{"compound": "HfAuAl", "space_group": "P-6m2", "method": "r2SCAN+rVV10", "electronic DOS in a window of about ±0.2 eV centered on the Fermi energy [states/eV per atom]": 0.442, "average vF [10⁵ m/s]": 5.525, "polarization-averaged intraband plasma energy [eV]": 4.679, "unscreened plasma energy in the basal plane [eV]": 4.094, "c-axis unscreened plasma energy [eV]": 5.671, "⟨ρλ⟩ (orientational average) [10⁻¹⁶ Ω m²]": 13.69}
{"compound": "TaWTi2C4", "space_group": "P3m1", "system": "using the TaWMo2C4 cell parameters", "method": "AM05", "electronic DOS in a window of about ±0.2 eV centered on the Fermi energy [states/eV per atom]": 0.611}
{"compound": "Zr2SSe2Te", "space_group": "P3m1", "system": "using the Ge2SSe2Te cell parameters", "method": "r2SCAN", "electronic DOS in a window of about ±0.2 eV centered on the Fermi energy [states/eV per atom]": 0.242}
{"compound": "LaCu3Al2", "space_group": "P6/mmm", "method": "HSE06", "remark": "doubtful", "electronic DOS in a window of about ±0.2 eV centered on the Fermi energy [states/eV per atom]": 0.458}
{"compound": "TiNbSi3C5", "space_group": "P3m1", "method": "MS2", "electronic DOS in a window of about ±0.2 eV centered on the Fermi energy [states/eV per atom]": 0.393}
{"compound": "Cu2HgGeS2Te2", "space_group": "Fmm2", "method": "MS-PBEl", "electronic DOS in a window of about ±0.2 eV centered on the Fermi energy [states/eV per atom]": 0.092}
{"compound": "FeBi2", "space_group": "I4/mcm", "method": "TM", "electronic DOS in a window of about ±0.2 eV centered on the Fermi energy [states/eV per atom]": 0.752, "spin polarization near the Fermi level [%]": -52.30, "largest atomic spin magnetic moment [μ_B]": 2.552}
{"compound": "HfPdNiAl", "space_group": "P63mc", "method": "SOGGA", "electronic DOS in a window of about ±0.2 eV centered on the Fermi energy [states/eV per atom]": 0.587}
{"compound": "InAlPSb", "space_group": "R3m", "system": "-3.6% (0001) biaxial strain", "method": "HSE06", "electronic DOS in a window of about ±0.2 eV centered on the Fermi energy [states/eV per atom]": 0.054}
{"compound": "Mo3S4Se2", "space_group": "Cm", "system": "on the lattice of Hf3S4Se2", "method": "vdW-DF-cx", "electronic DOS in a window of about ±0.2 eV centered on the Fermi energy [states/eV per atom]": 0.802, "spin polarization near the Fermi level [%]": 11.81, "largest atomic spin magnetic moment [μ_B]": 0.770}
{"compound": "LiRh2Ga", "space_group": "Fm-3m", "system": "using the LiRh2Al cell parameters", "method": "PBEsol+SOC", "electronic DOS in a window of about ±0.2 eV centered on the Fermi energy [states/eV per atom]": 0.763, "average vF [10⁵ m/s]": 4.960}
{"compound": "Ti5Pt3", "space_group": "P-4m2", "method": "HSE06", "electronic DOS in a window of about ±0.2 eV centered on the Fermi energy [states/eV per atom]": 0.511}
{"compound": "CdY2ScN", "space_group": "P4/mmm", "method": "HSE06", "electronic DOS in a window of about ±0.2 eV centered on the Fermi energy [states/eV per atom]": 0.388}
{"compound": "PtCu3", "space_group": "Pm-3m", "system": "+1.2% biaxial strain in the (001) plane", "method": "HSE06", "electronic DOS in a window of about ±0.2 eV centered on the Fermi energy [states/eV per atom]": 0.283, "strain energy Es [meV atom⁻¹]": 1.506, "average of the two in-plane principal stresses (tension taken as positive) [GPa]": 1.376}
{"compound": "NaIrF6", "space_group": "R-3", "method": "r2SCAN", "electronic DOS in a window of about ±0.2 eV centered on the Fermi energy [states/eV per atom]": 0.681, "spin polarization near the Fermi level [%]": -100, "largest atomic spin magnetic moment [μ_B]": 1.050}
{"compound": "Mn2FeIn", "space_group": "F-43m", "system": "using the Mn2FeAl cell parameters", "method": "r2SCAN", "electronic DOS in a window of about ±0.2 eV centered on the Fermi energy [states/eV per atom]": 1.110, "average vF [10⁵ m/s]": 2.588, "spin polarization near the Fermi level [%]": -61.99, "largest atomic spin magnetic moment [μ_B]": 3.490}
{"compound": "Ba2YS3", "space_group": "P-3m1", "method": "HSEsol", "electronic DOS in a window of about ±0.2 eV centered on the Fermi energy [states/eV per atom]": 0.275}
{"compound": "HfVS2Se2", "space_group": "C2/m", "method": "HSE06", "electronic DOS in a window of about ±0.2 eV centered on the Fermi energy [states/eV per atom]": 0.192, "spin polarization near the Fermi level [%]": 54.95, "largest atomic spin magnetic moment [μ_B]": 1.561}
{"compound": "NbSiP", "space_group": "P4/nmm", "method": "r2SCAN", "electronic DOS in a window of about ±0.2 eV centered on the Fermi energy [states/eV per atom]": 0.218}
{"compound": "CoAuP", "space_group": "P4/nmm", "method": "LDA", "electronic DOS in a window of about ±0.2 eV centered on the Fermi energy [states/eV per atom]": 0.945}
{"compound": "NaMgAuF6", "space_group": "P312", "method": "PBEsol", "remark": "doubtful: a missing or small moment may come from starting with too little spin, or none", "electronic DOS in a window of about ±0.2 eV centered on the Fermi energy [states/eV per atom]": 1.135}
{"compound": "Sc2MoC2", "space_group": "C2/c", "method": "r2SCAN", "electronic DOS in a window of about ±0.2 eV centered on the Fermi energy [states/eV per atom]": 0.492}
{"compound": "C49 HfSi2", "space_group": "Cmcm", "method": "HSE06", "electronic DOS in a window of about ±0.2 eV centered on the Fermi energy [states/eV per atom]": 0.240}
{"compound": "YRhNi", "space_group": "Imma", "method": "LDA (VWN)", "electronic DOS in a window of about ±0.2 eV centered on the Fermi energy [states/eV per atom]": 0.900}